We ran RPBE + Boltzmann transport with electron-phonon scattering on Heusler Ni2HfAl (Fm-3m) (remark: the same calculation in r2SCAN missed its lab check on Hall coefficients for a constant mean free path; may not be converged) and found that its ordinary weak-field Hall coefficient at 295 K (negative if electron-like) is -0.202 ×10⁻¹⁰ m³/C and its phonon-limited Hall mobility at 295 K is 0.56 cm²/(V s).